Simulation summary

* AlB2-type B2Mg (P6/mmm, no. 191), (11-20) surface plane, d_slab = 9.1 Å: LDA work function 4.66 eV
* GeSiO4 (Cmmm), (010) surface, 9.2 Å film: PBEsol surface energy 1.24 J/m2